DFT (r2SCAN) predicts that 64.9SiO2-22.3Al2O3-12.8B2O3 glass (mol%) (remark: a learned potential made the glass) has a low-frequency dielectric constant of 4.894. DFT (r2SCAN) predicts that 74ZnO-26GeO2 glass (mol%) (remark: a learned potential made the glass) has a low-frequency dielectric constant of 11.096. DFT (r2SCAN) gives 49.6Al2O3-42.5SiO2-7.9B2O3 glass (mol%) (remark: a learned potential made the glass) a low-frequency dielectric constant of 6.974. DFT (r2SCAN) predicts that 82.1SnO2-15.4HfO2-2.6In2O3 glass (mol%) (remark: a learned potential made the glass) has a low-frequency dielectric constant of 15.892. DFT (r2SCAN) gives Ge40Ga25Se35 glass (remark: a learned potential made the glass) a low-frequency dielectric constant of 16.696. DFT (r2SCAN) gives amorphous Ga66Zn18In8Sn8 oxide (remark: a learned potential made the glass) a low-frequency dielectric constant of 12.883. DFT (r2SCAN) gives amorphous Hf84Al16 oxynitride with 42% N (remark: a learned potential made the glass) a low-frequency dielectric constant of 21.174. DFT (r2SCAN) gives 42.9Al2O3-49.6SiO2-7.5Y2O3 glass (mol%) (remark: a learned potential made the glass) a low-frequency dielectric constant of 7.795. DFT (r2SCAN) gives 67.5SiO2-20.5B2O3-12MgO glass (mol%) (remark: a learned potential made the glass) a low-frequency dielectric constant of 4.127. DFT (r2SCAN) predicts that amorphous Si10Ge7Se83 (remark: a learned potential made the glass) has a low-frequency dielectric constant of 6.929. DFT (r2SCAN) predicts that 68.3ZnO-16.1Al2O3-8.1In2O3-7.5SiO2 glass (mol%) (remark: a learned potential made the glass) has a low-frequency dielectric constant of 11.672. DFT (r2SCAN) gives 70ZnO-30MgO glass (mol%) (remark: a learned potential made the glass) a low-frequency dielectric constant of 11.351.